Simulation summary

tetragonal CSe₂ (carbon diselenide) (space group P4₂/mnm), P41212 before optimization by LDA (remark: doubtful: it includes the strain energy of another functional's geometry) => formation energy 0.91 eV/atom
orthorhombic Cu₂CdSiTe₄ (space group Aem2) by PBEsol => formation energy -0.06 eV/atom
AsSeF (space group P21) by rVV10 => formation energy -0.97 eV/atom
tetragonal MnPt₃ (space group P4/mmm) by PET-OMat-S (machine-learned potential) (remark: not the ground state) => formation energy -0.25 eV/atom
hexagonal BaIr₂In₉ (space group P6/mmm) by vdW-DF-cx (remark: doubtful: it includes the strain energy of another functional's geometry) => formation energy -0.24 eV/atom
monoclinic SrRh₂SiGe (space group Cm) by PBEsol => formation energy -0.88 eV/atom
Co4Pt5Cu (space group P4/mmm) by PBEsol => formation energy -0.09 eV/atom
orthorhombic Zr₃CuP (space group Cmcm) by PBEsol => formation energy -0.64 eV/atom
rhombohedral TlIF₆ (space group R3̄m) by HSE06 (remark: doubtful: it includes the strain energy of another functional's geometry) => formation energy -1.60 eV/atom
ZrPt3Ge2Si2 (space group Pm) by MACE-MPA-0 (machine-learned potential) => formation energy -0.56 eV/atom
Sc4LiAg3 (space group P4/mmm) by LAK (remark: doubtful: it includes the strain energy of another functional's geometry) => formation energy -0.04 eV/atom
hexagonal CaCuOS (space group P6₃mc) by LDA (remark: doubtful: it includes the strain energy of another functional's geometry) => formation energy -1.70 eV/atom
TaRu (space group P4/nmm) by PBEsol => formation energy -0.15 eV/atom
YFeC2 (space group Amm2) by SevenNet-0 (machine-learned potential) => formation energy -0.35 eV/atom
monoclinic KMgSbBr₂Cl₄ (space group C2) by r2SCAN => formation energy -1.60 eV/atom
orthorhombic Sc₃Hf₂TaPt₆ (space group Cmmm) by r2SCAN => formation energy -1.05 eV/atom
trigonal Ca₂Hg₆S₅Se₃ (space group P3m1) by PET-OMat-S+D3(BJ) (machine-learned potential) => formation energy -0.58 eV/atom
orthorhombic CaVO3 (space group Pnma) by HSE06 => formation energy -2.77 eV/atom
monoclinic Cu₄CdSnS₆ (space group P2/m) by r2SCAN (remark: doubtful: it includes the strain energy of another functional's geometry) => formation energy -0.30 eV/atom
tetragonal PdMn (space group P4/mmm) by MS2 (remark: doubtful: the run may have ended in a false, metastable or unconverged electronic or spin state) => formation energy -0.39 eV/atom
triclinic Co₂Cu₂Ni (space group P1̄), P1̄-ordered, unlike-pair fraction 61% by PBEsol => formation energy 0.10 eV/atom
monoclinic V₂W₅ (space group C2/m) by PBEsol => formation energy -0.09 eV/atom
orthorhombic CaLaCu₂Si₄ (space group Amm2) by PBEsol => formation energy -0.56 eV/atom
orthorhombic YZn₂Al (space group Cmcm) by PBEsol => formation energy -0.43 eV/atom
tetragonal BaNa₄Y₄ (space group I4/mmm) by MS1 (remark: doubtful: it includes the strain energy of another functional's geometry) => formation energy 0.39 eV/atom
triclinic C₁₂H₁₄N₄O₆Zn (space group P1̄) by HSE06+D3(BJ) (remark: doubtful: it includes the strain energy of another functional's geometry) => formation energy -0.43 eV/atom
monoclinic CuHg₂GaSe₃S (space group Cc) by MACE-MPA-0 (machine-learned potential) => formation energy -0.34 eV/atom
trigonal Ge₂CuS₃ (space group P3̄m1) by LDA => formation energy -0.38 eV/atom
tetragonal LaAg₂Sn₂ (space group I4/mmm) by LDA (remark: doubtful: it includes the strain energy of another functional's geometry) => formation energy -0.46 eV/atom
tetragonal FeCo₂Rh (space group I4̄m2) by HSE06 (remark: doubtful: it includes the strain energy of another functional's geometry) => formation energy -0.19 eV/atom
AgCa2GaTe4 (space group I-42m) by r2SCAN => formation energy -0.93 eV/atom
tetragonal Sc₂Bi₂TeSe (space group P4mm) by PET-OMAD-S (machine-learned potential) => formation energy -0.84 eV/atom